Relaxed structures from a DFT study of these cases:
- an O vacancy with added S near the interface of amorphous HfO2 on amorphous In2O3
- an O vacancy near the interface of amorphous HfO2 on amorphous In2O3

They can include metastable forms and reference structures, such as a clean host or a free molecule. Learned potentials proposed many of the starting structures, and made any amorphous part.

A periodic cell (Hf40In52O157S, charge +5, net moment 1 μB), relaxed in r2SCAN:
250
Lattice="11 0 0 0 11 0 0 0 26.2338" pbc="T T T"
Hf 5.338 5.482 0.197
O 5.751 9.37 0.174
O 3.593 6.495 0.328
O 0.919 0.76 0.44
O 9.441 7.091 0.356
Hf 7.547 8.001 0.355
O 7.641 0.628 0.647
O 10.759 4.492 0.649
In 9.713 0.128 0.678
O 2.578 3.595 0.921
In 1.623 5.581 0.906
O 2.702 9.734 1.053
In 0.625 2.724 1.268
In 5.642 0.266 1.363
In 4.076 8.225 1.448
O 3.713 1.251 1.541
O 6.117 7.123 1.505
O 8.574 9.226 1.684
O 9.742 1.872 1.918
O 5.404 4.582 1.971
In 10.672 8.319 1.975
In 7.84 2.942 2.074
O 1.575 7.417 2.066
In 2.047 0.15 2.46
O 6.078 1.951 2.574
In 4.143 3.023 2.674
O 8.129 4.912 2.74
O 1.013 4.936 2.92
O 0.129 10.184 3.016
O 1.252 1.983 3.186
O 5.488 10.147 3.195
In 6.287 5.944 3.388
O 4.196 7.462 3.434
In 7.389 9.315 3.371
In 10.009 5.286 3.505
In 2.26 6.534 3.85
O 10.116 7.395 3.769
In 10.156 1.536 3.97
O 3.489 4.501 4.117
O 8.15 2.268 4.163
O 7.161 7.571 4.32
O 2.59 10.626 4.484
In 6.28 1.055 4.606
O 4.319 2.015 4.63
In 1.582 3.619 4.569
O 10.448 3.521 4.751
In 4.154 9.094 4.843
O 7.881 10.623 4.864
In 0.706 9.65 5.033
O 2.175 8.14 5.294
O 6.344 5.045 5.37
In 8.894 7.535 5.54
O 9.175 5.513 5.625
O 1.375 5.608 5.58
O 10.622 0.517 5.688
In 8.174 3.676 5.732
In 4.719 3.748 5.814
In 3.153 0.903 6.144
O 5.022 10.692 6.126
O 6.603 2.423 6.316
O 1.771 2.586 6.373
O 10.266 8.917 6.43
O 4.562 7.936 6.629
In 8.904 10.558 6.671
In 10.813 4.949 6.826
In 2.636 6.787 6.977
O 7.546 7.922 7.078
O 4.128 5.228 7.222
In 5.968 6.368 7.153
In 0.28 1.656 7.528
O 4.135 2.357 7.47
O 9.678 3.23 7.506
O 1.821 10.964 7.625
In 5.617 9.41 7.857
In 5.944 1.449 8.013
O 1.483 5.057 8.147
O 7.337 10.801 8.075
O 10.052 0.181 8.377
O 9.816 6.053 8.432
O 1.544 7.77 8.43
In 2.928 3.68 8.532
In 0.396 9.466 8.541
O 7.206 5.163 8.56
In 8.186 7.309 9.018
O 5.958 7.734 9.064
O 4.646 10.973 9.055
O 1.467 2.226 9.357
In 9.018 4.051 9.399
In 2.652 0.435 9.645
In 0.599 6.266 9.563
O 9.615 8.852 9.597
O 6.47 2.321 9.797
In 8.595 10.926 9.969
O 4.038 4.311 10.11
In 6.066 4.399 10.173
O 1.349 10.027 10.433
O 10.686 4.63 10.547
O 9.406 1.969 10.583
O 6.673 10.065 10.874
In 5.5 0.837 11.01
O 7.956 7.401 11.135
In 5.7 8.045 11.129
In 0.41 2.773 11.163
O 3.61 7.467 11.201
O 7.925 4.336 11.268
O 3.525 1.181 11.445
O 0.616 7.132 11.43
O 5.793 5.926 11.661
In 9.788 8.292 11.706
In 2.062 8.658 11.833
In 3.728 5.453 11.882
O 9.102 10.307 11.964
O 1.952 4.29 12.052
In 8.333 2.612 12.387
O 6.789 1.212 12.564
In 7.702 5.957 12.667
O 0.96 1.533 12.844
In 0.197 5.441 12.763
O 10.273 3.607 13.021
In 2.982 2.471 13.068
O 4.612 3.732 13.091
In 7.267 10.258 13.141
O 5.88 8.689 13.178
O 9.566 6.82 13.32
O 0.25 9.06 13.254
In 10.491 10.994 13.309
O 3.173 9.165 13.514
O 9.225 1.517 14.033
O 4.014 6.172 14.069
O 7.311 3.543 14.164
O 6.769 6.092 14.522
O 1.589 3.843 14.608
O 0.853 6.454 14.591
O 8.787 9.31 14.644
Hf 0.093 2.61 14.684
Hf 5.525 4.355 14.735
Hf 4.588 8.195 14.675
O 3.496 1.256 14.809
In 2.269 10.499 14.781
Hf 10.504 8.012 15.014
O 6.845 0.331 15.158
O 0.451 0.501 15.189
Hf 2.532 5.573 15.277
Hf 7.941 2.235 15.597
O 9.709 3.591 15.744
O 1.197 8.909 15.752
O 3.744 3.961 15.857
O 6.263 8.473 15.853
O 3.962 9.825 15.958
Hf 4.985 0.604 16.144
O 5.934 2.625 16.246
O 9.308 6.584 16.249
O 3.266 7.274 16.229
Hf 7.229 6.847 16.378
Hf 8.039 10.054 16.419
O 9.061 0.84 16.593
O 5.794 5.402 16.668
O 0.964 2.245 16.853
O 10.054 9.484 16.911
Hf 10.947 0.502 17.265
Hf 2.81 2.856 17.322
Hf 9.419 4.765 17.326
O 8.07 3.219 17.526
O 2.278 5.182 17.499
Hf 2.173 8.534 17.474
O 6.188 10.696 17.529
O 3.701 1.077 17.752
O 7.872 8.374 17.796
Hf 6.305 4.009 17.978
O 1.575 10.483 18.059
S 3.334 6.05 18.223
O 0.622 7.633 18.235
O 7.675 5.653 18.26
O 4.446 3.471 18.493
O 10.66 4.403 18.711
O 8.499 10.506 18.724
Hf 9.919 8.556 18.772
O 10.539 1.417 19.123
Hf 6.696 9.637 19.081
O 3.208 8.837 19.338
O 2.167 2.998 19.42
Hf 3.055 10.847 19.477
O 5.946 7.856 19.648
O 3.2 5.623 19.704
O 9.102 7.165 19.964
Hf 0.248 3.13 20.091
O 6.198 4.375 20.094
Hf 7.175 6.303 20.249
O 10.371 9.88 20.233
O 5.024 10.353 20.167
Hf 9.07 0.594 20.326
Hf 4.032 3.443 20.43
O 7.224 1.672 20.57
O 3.789 1.459 20.825
O 7.312 10.143 21.042
O 0.476 7.763 21.089
Hf 1.89 6.431 21.175
O 1.899 10.663 21.162
O 9.578 2.472 21.302
O 0.398 4.916 21.277
O 8.536 5.064 21.285
Hf 4.79 8.341 21.356
Hf 5.738 0.691 21.62
O 5.579 6.538 21.673
Hf 7.514 3.412 21.756
O 3.164 4.596 21.899
Hf 9.856 6.552 21.864
O 1.082 2.384 22.033
O 7.87 7.482 22.044
O 5.412 2.771 22.138
Hf 0.32 9.681 22.076
O 3.146 7.613 22.211
O 9.514 10.961 22.293
Hf 2.541 0.953 22.734
O 4.234 10.681 22.66
O 9.87 8.495 22.947
Hf 7.995 9.485 22.859
O 1.135 6.23 23.08
O 5.849 8.711 23.13
Hf 1.407 4.141 23.216
O 6.625 4.713 23.18
Hf 10.171 1.766 23.293
O 8.198 2.542 23.431
O 6.756 0.145 23.476
O 0.78 0.269 23.549
Hf 4.57 4.301 23.534
Hf 6.71 6.678 23.569
O 3.059 2.694 23.718
O 9.396 6.128 23.911
O 1.159 8.776 23.94
O 10.799 3.478 24.204
O 4.8 6.278 24.255
Hf 2.685 7.057 24.352
O 2.727 4.968 24.512
Hf 4.941 10.182 24.562
O 7.978 8.553 24.696
O 3.093 0.373 24.769
O 9.331 0.871 24.937
Hf 10.416 7.774 24.875
O 3.471 8.846 24.982
Hf 7.412 1.637 25.123
O 5.059 3.729 25.408
O 5.428 1.01 25.509
In 9.255 4.776 25.523
Hf 1.712 10.085 25.515
O 7.08 6.172 25.571
O 1.05 6.882 25.598
In 3.559 2.214 25.834
O 7.888 3.341 26.165
O 10.771 9.397 26.187

A periodic cell (Hf40In52O157S, charge +6), relaxed in r2SCAN:
250
Lattice="11 0 0 0 11 0 0 0 26.2338" pbc="T T T"
O 5.911 9.483 0.05
Hf 5.288 5.522 0.163
O 3.503 6.472 0.271
O 0.892 0.744 0.427
O 9.416 7.11 0.396
Hf 7.469 8.089 0.367
In 9.678 0.104 0.704
O 7.617 0.719 0.715
O 2.486 3.612 0.808
O 10.65 4.523 0.767
In 1.565 5.573 0.93
O 2.743 9.802 1.042
In 0.575 2.71 1.175
In 5.599 0.292 1.355
O 5.97 7.218 1.45
O 3.691 1.317 1.509
In 3.83 8.128 1.534
O 8.554 9.266 1.679
O 9.739 1.861 1.912
O 5.318 4.629 1.942
In 10.684 8.334 1.967
In 7.821 2.901 2.067
O 1.653 7.473 2.075
In 2.039 0.194 2.446
O 6.036 1.974 2.598
In 4.125 3.038 2.682
O 8.079 4.921 2.66
O 1.026 5.005 2.943
O 0.127 10.196 3.005
O 1.244 2.027 3.136
O 5.452 10.175 3.189
In 9.972 5.263 3.428
In 6.229 5.971 3.351
In 7.351 9.357 3.365
O 4.191 7.424 3.502
O 10.169 7.365 3.735
In 2.225 6.545 3.903
In 10.162 1.554 3.956
O 3.477 4.504 4.122
O 8.148 2.277 4.156
O 7.208 7.564 4.232
O 2.581 10.648 4.47
In 6.26 1.078 4.606
O 4.295 2.027 4.642
In 1.571 3.626 4.553
O 10.443 3.541 4.711
In 4.135 9.116 4.847
O 7.856 10.641 4.863
In 0.706 9.676 5.025
O 6.327 5.068 5.337
O 2.165 8.166 5.32
In 8.913 7.538 5.484
O 9.177 5.517 5.598
O 1.4 5.606 5.62
O 10.623 0.534 5.676
In 8.164 3.696 5.712
In 4.706 3.766 5.813
In 3.141 0.922 6.141
O 5.012 10.712 6.121
O 6.586 2.46 6.302
O 1.757 2.599 6.363
O 10.264 8.922 6.402
O 4.569 7.951 6.62
In 8.911 10.562 6.649
In 10.812 4.956 6.814
In 2.651 6.8 6.999
O 7.561 7.922 7.029
In 5.984 6.382 7.111
O 4.144 5.242 7.244
In 0.281 1.673 7.527
O 4.126 2.365 7.477
O 9.68 3.239 7.495
O 1.827 10.978 7.628
In 5.63 9.437 7.822
In 5.949 1.471 7.996
O 7.344 10.823 8.045
O 1.482 5.054 8.167
O 10.065 0.184 8.361
O 9.826 6.045 8.424
In 2.938 3.695 8.544
O 1.562 7.78 8.453
In 0.415 9.477 8.538
O 7.213 5.188 8.55
In 8.209 7.317 8.973
O 5.985 7.763 9.023
O 4.667 10.984 9.06
O 1.476 2.236 9.368
In 9.017 4.053 9.392
In 2.671 0.451 9.641
In 0.596 6.272 9.563
O 9.63 8.848 9.575
O 6.499 2.355 9.768
In 8.624 10.95 9.939
O 4.049 4.282 10.143
In 6.074 4.429 10.158
O 1.366 10.045 10.437
O 9.419 2.002 10.565
O 10.669 4.648 10.571
O 6.747 10.121 10.851
In 5.541 0.869 10.98
O 7.955 7.389 11.104
In 5.742 8.055 11.059
In 0.426 2.783 11.166
O 3.646 7.475 11.207
O 7.922 4.365 11.277
O 3.566 1.207 11.437
O 0.612 7.163 11.424
O 5.773 5.941 11.676
In 9.782 8.288 11.687
In 2.09 8.669 11.817
In 3.71 5.462 11.874
O 9.19 10.317 11.925
O 1.928 4.358 12.071
In 8.375 2.65 12.385
O 6.806 1.281 12.557
In 0.138 5.455 12.716
In 7.669 5.979 12.684
O 0.969 1.514 12.835
O 10.303 3.59 13.048
In 3.002 2.409 13.084
O 6.014 8.733 13.073
In 7.364 10.342 13.099
O 4.511 3.829 13.199
O 9.543 6.843 13.316
O 0.335 9.015 13.328
In 10.546 10.94 13.322
O 3.268 9.183 13.449
O 9.254 1.489 14.02
O 7.351 3.608 14.187
O 3.892 6.324 14.295
O 6.63 6.165 14.506
Hf 4.789 8.214 14.499
O 1.683 3.688 14.567
O 8.864 9.366 14.58
Hf 0.104 2.528 14.687
O 0.763 6.332 14.653
O 3.5 1.188 14.823
Hf 5.541 4.34 14.805
In 2.321 10.356 14.842
Hf 10.534 8 15.037
O 6.871 0.309 15.117
O 0.499 0.395 15.206
Hf 2.418 5.396 15.255
Hf 7.957 2.22 15.577
O 9.763 3.547 15.761
O 6.421 8.504 15.771
O 1.396 8.671 15.834
O 4.13 9.7 15.842
O 3.771 3.95 15.969
Hf 5.01 0.542 16.112
O 5.957 2.588 16.197
O 9.26 6.551 16.203
Hf 7.242 6.824 16.404
Hf 8.046 10.01 16.373
O 9.062 0.815 16.575
O 5.831 5.361 16.699
O 0.978 2.167 16.846
O 10.075 9.42 16.848
O 3.293 6.862 16.997
Hf 10.916 0.472 17.285
Hf 9.431 4.743 17.333
Hf 2.823 2.751 17.351
O 1.981 4.964 17.391
O 8.079 3.197 17.505
O 6.227 10.695 17.51
O 3.64 0.911 17.703
Hf 1.986 8.47 17.74
O 7.845 8.359 17.81
Hf 6.329 3.959 18.007
S 3.215 5.688 18.016
O 1.479 10.407 18.151
O 7.703 5.63 18.285
O 0.416 7.563 18.28
O 4.579 3.139 18.528
O 8.534 10.482 18.719
O 10.606 4.361 18.757
Hf 9.795 8.581 18.811
O 10.549 1.401 19.134
Hf 6.693 9.656 19.091
O 2.665 6.328 19.27
O 2.224 3.031 19.394
O 3.218 8.883 19.4
Hf 3.067 10.852 19.503
O 5.957 7.877 19.686
O 9.081 7.173 20.006
Hf 0.276 3.105 20.105
O 6.169 4.388 20.092
O 5.052 10.378 20.163
Hf 7.173 6.304 20.277
O 10.346 9.871 20.268
Hf 9.083 0.594 20.358
Hf 4.138 3.339 20.439
O 7.247 1.679 20.575
O 3.797 1.416 20.867
O 7.343 10.156 21.045
O 0.482 7.766 21.114
Hf 1.893 6.427 21.19
O 1.885 10.667 21.176
O 9.605 2.461 21.33
O 0.413 4.883 21.282
O 8.547 5.06 21.291
Hf 4.794 8.35 21.399
Hf 5.776 0.672 21.646
O 3.22 4.669 21.685
O 5.576 6.538 21.706
Hf 7.56 3.404 21.79
Hf 9.873 6.533 21.911
O 1.122 2.36 21.988
O 5.457 2.766 22.129
O 7.878 7.482 22.06
Hf 0.324 9.671 22.086
O 3.143 7.604 22.239
O 9.527 10.959 22.321
O 4.245 10.642 22.645
Hf 2.555 0.949 22.729
Hf 8.008 9.484 22.878
O 9.876 8.488 22.959
O 1.048 6.226 23.098
O 5.884 8.72 23.146
Hf 1.407 4.12 23.171
O 6.658 4.727 23.186
Hf 10.187 1.75 23.351
O 6.766 0.157 23.478
O 8.233 2.554 23.463
Hf 4.593 4.373 23.468
O 0.795 0.256 23.577
O 3.113 2.734 23.615
Hf 6.763 6.688 23.602
O 9.349 6.117 23.951
O 1.154 8.764 23.968
O 10.978 3.355 24.271
O 4.853 6.327 24.295
O 2.786 5.018 24.353
Hf 2.649 7.083 24.369
Hf 4.947 10.2 24.571
O 8.023 8.515 24.696
O 3.097 0.413 24.756
Hf 10.396 7.772 24.882
O 9.304 0.84 24.965
O 3.469 8.868 25
Hf 7.407 1.668 25.149
O 5.045 3.78 25.349
O 5.421 1.059 25.496
Hf 1.703 10.123 25.495
O 7.101 6.179 25.635
O 1.013 6.851 25.616
In 3.568 2.269 25.782
In 9.066 5.002 25.782
O 7.841 3.368 26.185
O 10.776 9.385 26.204

A periodic cell (Hf40In52O157S, charge +6), relaxed in r2SCAN:
250
Lattice="11 0 0 0 11 0 0 0 26.2338" pbc="T T T"
O 5.774 9.422 0.082
Hf 5.285 5.541 0.155
O 3.564 6.588 0.327
Hf 7.486 8.056 0.323
O 0.874 0.771 0.445
O 9.384 7.135 0.353
In 9.664 0.142 0.677
O 7.591 0.755 0.704
O 2.407 3.649 0.703
O 10.518 4.588 0.892
In 1.642 5.649 0.883
O 2.708 9.785 1.032
In 0.585 2.754 1.214
In 5.558 0.286 1.324
O 3.655 1.352 1.51
O 6.072 7.155 1.48
In 4.093 8.302 1.507
O 8.515 9.287 1.66
O 9.752 1.889 1.891
O 5.296 4.584 1.912
In 7.787 2.798 2.027
In 10.612 8.358 1.974
O 1.517 7.476 2.059
In 2.01 0.173 2.437
O 6.013 1.881 2.644
In 4.141 3.004 2.737
O 1.136 4.928 2.859
O 5.279 9.879 2.933
O 7.972 4.691 3.04
In 10.023 5.183 3.038
O 0.091 10.194 3.032
O 1.236 2.016 3.157
In 7.262 9.299 3.317
In 6.026 5.994 3.375
O 4.147 7.346 3.449
O 10.033 7.192 3.622
In 2.157 6.562 3.841
In 10.191 1.55 3.954
O 8.158 2.089 4.115
O 3.485 4.462 4.157
O 7.127 7.532 4.235
O 2.585 10.615 4.442
In 1.541 3.642 4.563
O 10.359 3.638 4.6
In 6.285 1.073 4.686
O 4.314 1.984 4.668
In 4.114 9.046 4.822
O 7.731 10.518 4.875
In 0.723 9.682 5.051
In 8.024 3.86 5.228
O 6.19 5.114 5.311
O 2.162 8.134 5.292
In 8.871 7.444 5.41
O 1.331 5.597 5.574
O 10.594 0.505 5.673
In 4.661 3.74 5.86
O 8.983 5.5 5.972
In 3.156 0.874 6.122
O 5.02 10.654 6.052
O 1.756 2.524 6.307
O 6.603 2.555 6.254
O 10.234 8.844 6.299
O 4.573 7.901 6.598
In 8.907 10.477 6.611
In 10.754 4.875 6.805
In 2.658 6.724 6.942
O 7.574 7.948 7.025
In 6 6.356 7.129
O 4.154 5.199 7.322
In 0.319 1.586 7.529
O 4.123 2.321 7.503
O 1.845 10.879 7.573
O 9.903 3.154 7.682
In 5.695 9.403 7.759
In 6.013 1.523 7.96
O 7.358 10.857 8.004
O 1.514 4.988 8.08
O 10.091 0.084 8.343
O 1.538 7.713 8.359
In 2.923 3.624 8.599
O 7.179 5.206 8.596
O 9.832 5.914 8.632
In 0.409 9.395 8.559
In 8.203 7.246 8.974
O 6.016 7.766 9.028
O 4.727 10.957 9.003
O 1.534 2.079 9.386
In 9.12 4.01 9.437
In 0.697 6.188 9.52
In 2.725 0.292 9.593
O 9.575 8.815 9.553
O 6.44 2.385 9.776
In 8.631 10.838 9.907
In 6.058 4.431 10.168
O 3.955 4.256 10.261
O 1.408 9.93 10.425
O 9.322 1.909 10.539
O 0.101 4.425 10.626
O 6.775 10.084 10.839
In 5.565 0.811 10.917
In 0.307 2.379 11.121
O 3.708 7.543 11.081
In 5.786 8.08 11.068
O 7.961 7.357 11.15
O 8.015 4.359 11.259
O 0.496 7.171 11.284
O 3.592 1.123 11.394
O 5.817 5.909 11.704
In 9.766 8.269 11.687
In 3.773 5.576 11.868
In 2.069 8.519 11.865
O 9.194 10.282 11.944
In 8.319 2.602 12.384
O 6.748 1.242 12.549
In 0.083 5.385 12.6
In 7.71 5.95 12.717
O 0.94 1.299 12.809
O 10.307 3.492 12.955
O 2.078 5.844 12.986
In 3.126 2.174 13.113
O 6.02 8.704 13.11
In 7.345 10.323 13.129
O 4.329 3.909 13.229
O 9.638 6.759 13.347
O 0.376 8.875 13.379
O 3.276 9.039 13.492
In 10.456 10.754 13.5
O 9.244 1.448 14
O 7.269 3.538 14.142
O 1.718 3.482 14.169
Hf 0.1 2.452 14.614
O 6.782 6.116 14.554
Hf 4.812 8.225 14.609
O 8.917 9.392 14.597
O 3.61 0.978 14.722
O 4.151 6.297 14.699
Hf 5.503 4.365 14.824
In 2.327 10.251 14.842
Hf 2.405 5.253 14.919
O 6.889 0.305 15.146
Hf 10.62 7.815 15.11
O 0.555 0.359 15.237
O 0.618 6.069 15.213
Hf 7.951 2.205 15.571
O 9.752 3.532 15.651
O 3.674 3.778 15.845
O 6.482 8.527 15.8
O 1.44 8.569 15.859
O 4.101 9.68 15.961
Hf 5.005 0.559 16.176
O 5.965 2.565 16.25
O 9.223 6.59 16.252
Hf 8.097 10.003 16.393
O 9.124 0.815 16.542
Hf 7.235 6.818 16.456
O 5.905 5.26 16.68
O 0.98 2.246 16.769
O 10.157 9.413 16.906
Hf 9.487 4.733 17.228
Hf 10.956 0.517 17.301
Hf 2.796 2.862 17.41
O 2.337 5.208 17.377
O 8.142 3.186 17.481
O 3.657 7.228 17.455
O 6.253 10.704 17.526
O 3.635 1.003 17.724
O 7.9 8.378 17.845
Hf 2.051 8.519 17.758
Hf 6.385 3.924 18.039
S 3.602 5.819 18.024
O 1.541 10.456 18.168
O 7.73 5.61 18.29
O 4.539 3.269 18.533
O 0.573 7.569 18.474
O 10.679 4.394 18.651
O 8.566 10.526 18.698
Hf 9.871 8.61 18.844
O 10.558 1.464 19.126
Hf 6.732 9.677 19.094
O 2.17 3.1 19.443
O 3.172 5.936 19.519
O 5.956 7.898 19.624
O 3.136 8.87 19.633
Hf 3.059 10.902 19.566
O 9.093 7.207 20
Hf 0.232 3.195 20.102
O 6.188 4.416 20.107
Hf 7.177 6.337 20.249
O 5.042 10.405 20.151
Hf 9.063 0.656 20.341
O 10.336 9.94 20.285
Hf 4.067 3.483 20.442
O 7.212 1.75 20.545
O 3.775 1.514 20.822
O 7.354 10.243 21.012
Hf 1.86 6.505 21.061
O 0.455 7.858 21.148
O 0.369 4.995 21.218
O 1.829 10.793 21.193
O 9.56 2.531 21.307
O 8.532 5.115 21.301
Hf 4.715 8.336 21.275
Hf 5.733 0.744 21.613
O 5.551 6.559 21.65
Hf 7.507 3.475 21.77
O 3.119 4.687 21.81
Hf 9.861 6.605 21.898
O 7.847 7.544 22.032
O 1.025 2.462 22.061
O 5.399 2.834 22.125
Hf 0.294 9.748 22.116
O 3.105 7.597 22.216
O 9.497 0.045 22.318
O 4.198 10.803 22.65
Hf 2.506 1.042 22.76
Hf 7.966 9.539 22.842
O 1.036 6.292 23.043
O 9.831 8.567 22.979
O 5.802 8.796 23.042
Hf 1.37 4.239 23.195
O 6.611 4.784 23.174
Hf 10.157 1.837 23.322
O 6.741 0.214 23.453
O 8.193 2.623 23.455
Hf 4.544 4.41 23.482
O 0.753 0.338 23.6
Hf 6.686 6.757 23.556
O 3.05 2.795 23.667
O 9.344 6.177 23.92
O 1.123 8.821 23.96
O 10.806 3.551 24.278
O 4.788 6.371 24.258
Hf 2.633 7.139 24.3
O 2.728 5.075 24.43
Hf 4.908 10.228 24.519
O 7.897 8.567 24.654
O 3.062 0.451 24.772
Hf 10.385 7.808 24.88
O 3.436 8.919 24.934
O 9.283 0.914 24.954
Hf 7.377 1.693 25.111
O 5.027 3.8 25.347
O 5.403 1.06 25.494
In 9.17 4.857 25.547
Hf 1.684 10.151 25.511
O 7.06 6.201 25.565
O 0.99 6.857 25.566
In 3.547 2.295 25.787
O 7.829 3.391 26.174
O 10.739 9.423 26.19

A periodic cell (Hf40In52O157S, charge +6), relaxed in r2SCAN:
250
Lattice="11 0 0 0 11 0 0 0 26.2338" pbc="T T T"
O 5.898 9.447 0.014
Hf 5.286 5.524 0.135
O 3.533 6.538 0.286
Hf 7.485 8.06 0.342
O 0.879 0.735 0.426
O 9.404 7.096 0.383
O 2.355 3.624 0.617
In 9.661 0.088 0.694
O 7.593 0.744 0.73
O 10.501 4.555 0.921
In 1.629 5.606 0.898
O 2.754 9.816 1.02
In 0.564 2.711 1.161
In 5.548 0.259 1.322
O 6 7.173 1.446
O 3.662 1.369 1.503
In 3.954 8.215 1.56
O 8.531 9.264 1.673
O 9.758 1.843 1.895
O 5.281 4.573 1.902
In 7.795 2.754 2.03
In 10.663 8.326 1.961
O 1.628 7.495 2.061
In 2.023 0.174 2.431
O 6.02 1.845 2.663
In 4.17 2.983 2.757
O 1.15 4.946 2.866
O 5.261 9.851 2.924
O 7.968 4.668 3.027
In 10.021 5.161 3.042
O 0.119 10.166 3.017
O 1.24 2.017 3.13
In 7.248 9.305 3.314
In 6.031 5.984 3.357
O 4.162 7.313 3.501
O 10.125 7.168 3.626
In 2.156 6.551 3.874
In 10.207 1.551 3.956
O 8.171 2.082 4.132
O 3.494 4.446 4.16
O 7.202 7.499 4.163
O 2.591 10.619 4.447
In 1.552 3.628 4.549
O 10.376 3.63 4.589
In 6.296 1.073 4.708
O 4.326 1.982 4.691
In 4.115 9.051 4.835
O 7.724 10.504 4.882
In 0.73 9.678 5.043
In 8.025 3.862 5.227
O 6.196 5.121 5.305
O 2.169 8.134 5.31
In 8.902 7.439 5.391
O 1.361 5.578 5.595
O 10.606 0.497 5.669
In 4.663 3.75 5.874
O 9.011 5.493 5.951
In 3.161 0.877 6.138
O 5.022 10.659 6.063
O 1.756 2.515 6.294
O 6.607 2.568 6.265
O 10.242 8.84 6.286
O 4.59 7.912 6.608
In 8.92 10.471 6.608
In 10.777 4.877 6.812
In 2.68 6.729 6.963
O 7.593 7.941 7.007
In 6.026 6.367 7.121
O 4.181 5.211 7.342
In 0.334 1.593 7.536
O 4.122 2.338 7.522
O 1.861 10.894 7.602
O 9.919 3.161 7.68
In 5.705 9.422 7.765
In 6.019 1.541 7.973
O 7.368 10.873 7.991
O 1.538 5.003 8.101
O 10.105 0.09 8.336
O 1.56 7.732 8.371
In 2.947 3.645 8.645
O 7.195 5.227 8.599
O 9.851 5.926 8.617
In 0.43 9.412 8.59
In 8.23 7.264 8.975
O 6.046 7.789 9.028
O 4.74 10.976 9.02
O 1.545 2.098 9.402
In 9.126 4.025 9.428
In 0.704 6.214 9.525
In 2.739 0.314 9.622
O 9.587 8.827 9.56
O 6.439 2.418 9.781
In 8.655 10.86 9.899
In 6.068 4.466 10.177
O 3.965 4.297 10.306
O 9.334 1.941 10.528
O 1.422 9.951 10.451
O 0.109 4.447 10.623
O 6.814 10.131 10.829
In 5.576 0.843 10.93
In 0.312 2.401 11.133
O 3.732 7.578 11.132
In 5.817 8.094 11.059
O 8.035 4.386 11.248
O 7.98 7.367 11.166
O 0.488 7.215 11.281
O 3.605 1.161 11.419
O 5.84 5.919 11.729
In 9.766 8.297 11.73
In 3.793 5.617 11.928
In 2.066 8.539 11.902
O 9.26 10.333 11.922
In 8.337 2.638 12.38
O 6.763 1.288 12.555
In 0.067 5.405 12.578
In 7.739 5.947 12.744
O 0.95 1.346 12.835
O 10.307 3.518 12.962
O 2.04 5.913 12.978
In 3.077 2.195 13.14
O 6.047 8.775 13.057
In 7.388 10.377 13.1
O 4.271 3.929 13.305
O 9.659 6.77 13.386
O 0.366 8.879 13.466
O 3.267 9.141 13.49
In 10.462 10.778 13.538
O 9.246 1.5 14.018
O 7.284 3.637 14.113
O 1.691 3.567 14.203
O 4.178 6.36 14.525
Hf 4.843 8.282 14.523
O 8.854 9.507 14.542
O 6.77 6.162 14.559
Hf 0.101 2.502 14.654
O 3.528 1.091 14.826
Hf 5.499 4.442 14.826
Hf 2.417 5.366 14.906
In 2.337 10.277 14.93
O 6.862 0.396 15.148
Hf 10.646 7.84 15.225
O 0.55 0.394 15.261
O 0.655 6.105 15.386
Hf 7.933 2.279 15.555
O 9.754 3.587 15.684
O 6.493 8.579 15.757
O 1.502 8.599 15.922
O 4.196 9.722 15.882
O 3.53 3.983 16.017
O 5.897 2.681 16.147
Hf 5.011 0.583 16.164
O 9.156 6.604 16.218
Hf 8.053 10.074 16.365
Hf 7.184 6.862 16.458
O 9.095 0.897 16.57
O 5.772 5.372 16.684
O 0.981 2.236 16.821
O 10.065 9.485 16.817
O 3.122 6.56 17.09
Hf 10.929 0.479 17.306
Hf 9.456 4.792 17.253
O 8.047 3.291 17.437
Hf 2.81 2.762 17.45
O 6.24 10.765 17.537
O 3.523 0.862 17.7
O 7.839 8.425 17.831
Hf 1.922 8.253 17.852
Hf 6.279 3.998 18.01
O 0.177 7.524 18.066
S 3.022 5.499 18.2
O 1.426 10.259 18.204
O 7.667 5.673 18.286
O 4.673 2.921 18.543
O 10.66 4.365 18.659
O 8.548 10.551 18.708
Hf 9.743 8.635 18.811
O 4.283 5.45 19.019
O 2.054 6.239 19.148
Hf 6.702 9.703 19.102
O 10.589 1.422 19.156
O 2.214 3.1 19.434
O 3.173 8.757 19.527
Hf 3.027 10.78 19.509
O 5.994 7.92 19.695
O 9.067 7.204 20.005
Hf 0.258 3.169 20.101
O 6.283 4.305 20.134
O 5.017 10.373 20.143
Hf 7.166 6.309 20.263
O 10.305 9.892 20.302
Hf 9.086 0.629 20.365
Hf 4.193 3.411 20.408
O 7.245 1.673 20.588
O 3.76 1.449 20.841
O 7.332 10.18 21.039
O 0.495 7.799 21.075
Hf 1.915 6.459 21.206
O 1.854 10.69 21.173
O 9.583 2.503 21.32
O 0.375 4.912 21.296
O 8.555 5.087 21.289
Hf 4.786 8.35 21.366
Hf 5.733 0.7 21.619
O 3.188 4.691 21.696
O 5.561 6.529 21.684
Hf 7.556 3.425 21.758
Hf 9.877 6.561 21.873
O 1.05 2.392 22.037
O 5.428 2.779 22.123
O 7.863 7.502 22.054
Hf 0.306 9.695 22.096
O 9.507 -0.001 22.34
O 3.158 7.614 22.275
O 4.224 10.663 22.627
Hf 2.543 0.988 22.708
O 9.867 8.499 22.943
Hf 7.991 9.496 22.863
O 1.03 6.263 23.084
O 5.877 8.735 23.128
Hf 1.373 4.16 23.188
O 6.646 4.732 23.173
Hf 10.175 1.784 23.345
Hf 4.569 4.394 23.447
O 6.746 0.18 23.467
O 8.225 2.578 23.471
O 0.784 0.278 23.577
O 3.075 2.767 23.608
Hf 6.756 6.687 23.58
O 9.332 6.132 23.922
O 1.133 8.774 23.977
O 10.884 3.458 24.305
O 2.774 5.055 24.347
O 4.849 6.337 24.291
Hf 2.645 7.114 24.364
Hf 4.937 10.204 24.54
O 3.087 0.436 24.734
O 8.039 8.533 24.689
Hf 10.378 7.779 24.873
O 9.295 0.861 24.973
O 3.455 8.896 24.974
Hf 7.393 1.662 25.119
O 5.031 3.783 25.324
O 5.409 1.051 25.502
Hf 1.697 10.144 25.483
In 9.113 4.907 25.63
O 7.105 6.165 25.607
O 0.982 6.814 25.593
In 3.556 2.282 25.759
O 7.83 3.362 26.186
O 10.766 9.382 26.2
